When Ru4HfTaSi4 [P4/mmm, No. 123] is calculated with SCAN, the formation energy is -0.57 eV per atom. We ran SevenNet-l3i5 (machine-learned potential) on B1 magnesium sulphide and found that its longitudinal sound velocity vl (polycrystalline) is 7.045 km/s, its vt (polycrystal) is 4.055 km/s and its elastic-constant Debye temperature TD is 512.8 K.